DFT results

| Compound | System | Functional | Remark | Ground-state partial charge on Cu from Bader analysis [e] | net Bader charge of the core-ionized copper atom, core-hole charge included [e] | Spread of the Cu 2p3/2 initial-state shifts across like atoms (highest minus lowest) [eV] |
|---|---|---|---|---|---|---|
| clean Cu(111) | surface Cu atom (bonded to 9 Cu, and to Cd of the adsorbate; level with the adsorbate-free surface's top heavy atom; one of 3 alike) beside reacted CdMe2 (split into CH3Cd (on Cu) and CH3 (on Cu)), coverage 1.14 × 10¹⁴ cm⁻² | r²SCAN on r²SCAN+rVV10 geometries | other products may be lower | -0.07 | 0.42 | 0.16 |